Co8Ge [I4/mmm], neutral C interstitial, 27-atom cell, Ge-rich by LDA (remark: doubtful: it includes the strain energy of another functional's geometry) => formation energy -0.37 eV
(001)-oriented SnLa2SrO6 surface [P21/c, monoclinic], slab thickness = 6.0 Å by PBEsol => electron affinity 3.02 eV
Cu2GeSTe2 [Cm], neutral Cu-on-Ge antisite, 30-atom cell, from the pure elements by r2SCAN => formation energy 0.14 eV
AlZnCa6 [C2/m, monoclinic], neutral calcium vacancy (12-fold site), 32-atom simulation cell by r2SCAN => mean outward shift of the defect site's first shell of neighbours -0.054 Å, largest shift of a host atom 0.230 Å
VCrTlI6 [P312, trigonal] by r2SCAN => net magnetic moment 0.67 μB/atom
ReLi2Br6 [P-31m, trigonal], ultrathin sheet, 1-layer by r2SCAN (remark: not the ground state) => net magnetic moment 0.33 μB/atom
TlMgCsCl6 [P312, trigonal], selenium substitutional on chlorine, 1/18 substitution by r2SCAN => net spin moment of the cell 1 μB, largest spin moment on one atom 0.680 μB
(101)-oriented InFe2Hf3 surface [P4/mmm, tetragonal], slab thickness = 11.7 Å by HSE06 => computed band gap 0.00 eV
AlNb2Sc [P4/mmm, tetragonal], titanium substitutional on scandium, 1/8 substitution by r2SCAN => lattice constant a 3.998 Å, lattice constant c 4.562 Å, mean distance from the doped site to its 12 nearest neighbours 2.926 Å, change in volume per atom -0.950 %
NbTaFeBa3O9 [P3m1, trigonal] by r2SCAN => volume 13.7 Å³/atom
AuPdO2 [P63/mmc, hexagonal] by LAK => density of states within about 0.4 eV of the Fermi level 0.566 states/eV per atom
RhPS [P213, cubic] by HSE06 => density 6.209 g/cm³, mean distance to the nearest neighbour 2.201 Å, lattice constant a 5.620 Å, mean distance from S to its 4 nearest neighbours 2.324 Å; vs experiment: RhPS (pyrite type): density 6.14 g/cm³ (298 K, X-ray density)
MoTi2P2 [P4/mbm, tetragonal] by r2SCAN => formation energy -1.03 eV/atom
GaNb2N [P63/mmc, hexagonal], neutral argon at an interstitial site, 32-atom cell, chemical potentials of the pure elements by r2SCAN => formation energy 10.37 eV
SnPd5Te2, neutral palladium on the tin site in a sheet, 32-atom simulation cell by r2SCAN => height between the outermost atoms 7.234 Å, mean outward shift of the defect site's first shell of neighbours -0.029 Å, largest shift of a host atom 0.045 Å
PtV3Zr2 [P63/mmc, hexagonal] by vdW-DF3-opt1 => density of states within about 0.4 eV of the Fermi level 1.060 states/eV per atom
AgRhMg3 [Cmcm, orthorhombic], neutral carbon at an interstitial site, 30-atom simulation cell by optB88-vdW => density of states within about 0.4 eV of the Fermi level 0.390 states/eV per atom
Ga4TeS3 [Cm, monoclinic] by HSE06+D3 => lattice constant a 16.82 Å, lattice constant b 3.733 Å, lattice constant c 6.420 Å, density 4.176 g/cm³, mean distance to the nearest neighbour 2.380 Å, β of the conventional cell 97.27 °
AuPtCa4 [P4/mmm, tetragonal] by PET-OMat-S (machine-learned potential) => bulk modulus 39 GPa
(100)-oriented Co3CsO6 surface [C2/m, monoclinic], slab thickness = 9.4 Å by r2SCAN => ionization energy 5.48 eV
In3Y10Te3 [P-62m, hexagonal], neutral indium on the yttrium site (next to 2 In, 3 Te and 10 Y), 32-atom simulation cell by r2SCAN+SOC => density of states within about 0.4 eV of the Fermi level 0.685 states/eV per atom
(100)-oriented Al3In2P2As3 surface [Imm2, orthorhombic], slab thickness = 8.1 Å by HSE06 => ionization energy 5.58 eV
InTe [Fm-3m], Na substituting for In, 1 in 16 by HSE06 (remark: doubtful: it includes the strain energy of another functional's geometry) => substitution energy -1.24 eV
Al5Au5Sr2 [Pmmm, orthorhombic], indium substitutional on aluminum (next to 3 Al and 5 Au), 1/10 substitution by TPSS => density of states within about 0.4 eV of the Fermi level 0.376 states/eV per atom